Q: What does PET-OMat-S (machine-learned potential) give for Zn2Cd3SSe2Te2 (space group Cm)?
A: The aggregate shear-wave velocity V$_S$ is 1.846 km/s and the Θ$_D$ (elastic) is 201.2 K.

Q: What does PET-OMat-S+D3(BJ) (machine-learned potential) give for In$_2$Ga$_2$ScAlN$_6$ (space group P1, no. 1)?
A: The aggregate shear-wave velocity V$_S$ is 3.597 km/s and the Θ$_D$ (elastic) is 508.2 K.

Task: estimate the MACE-MPA-0+D3(BJ) (machine-learned potential) result for Ta$_3$NbN$_4$O$_4$ (space group Cm, no. 8).
Answer: aggregate shear-wave velocity V$_S$ 2.810 km/s and Θ$_D$ (elastic) 393.5 K

Q: What does Stillinger-Weber (force field) give for Cd2ZnHgTe4 (space group Cm)?
A: The aggregate shear-wave velocity V$_S$ is 1.705 km/s and the Θ$_D$ (elastic) is 178.3 K.

Q: What does MACE-MPA-0 (machine-learned potential) give for CsRb$_3$Pt$_2$Cl$_{12}$ (space group P$\bar{4}$m2, no. 115)?
A: The aggregate shear-wave velocity V$_S$ is 1.300 km/s and the Θ$_D$ (elastic) is 135.6 K.

Task: estimate the GGA-PBE result for Hf$_4$CN$_3$ (space group Pm$\bar{3}$m, no. 221).
Answer: aggregate shear-wave velocity V$_S$ 3.571 km/s and Θ$_D$ (elastic) 515.1 K

Q: What does SevenNet-l3i5 (machine-learned potential) give for HfTaNbTiO$_8$ (space group Cmm2, no. 35)?
A: The aggregate shear-wave velocity V$_S$ is 3.230 km/s and the Θ$_D$ (elastic) is 470.0 K.

Q: What does GGA-PBEsol give for Hf$_3$AlC (space group Cmcm, no. 63)?
A: The aggregate shear-wave velocity V$_S$ is 3.038 km/s and the Θ$_D$ (elastic) is 389.3 K.

Q: What does SevenNet-0 (machine-learned potential) give for CdMgAl$_3$GaO$_8$ (space group R3m, no. 160)?
A: The aggregate shear-wave velocity V$_S$ is 3.705 km/s and the Θ$_D$ (elastic) is 564.0 K.

Q: What does MACE-MPA-0 (machine-learned potential) give for HfTaZr6Si8 (space group Pm)?
A: The aggregate shear-wave velocity V$_S$ is 3.915 km/s and the Θ$_D$ (elastic) is 499.8 K.

Q: What does SevenNet-0 (machine-learned potential) give for Ti$_2$TaVO$_8$ (space group P1, no. 1)?
A: The aggregate shear-wave velocity V$_S$ is 3.685 km/s and the Θ$_D$ (elastic) is 549.1 K.

Task: estimate the GGA-PBE result for KNaSb$_2$O$_6$ (space group R3, no. 146).
Answer: aggregate shear-wave velocity V$_S$ 2.553 km/s and Θ$_D$ (elastic) 339.4 K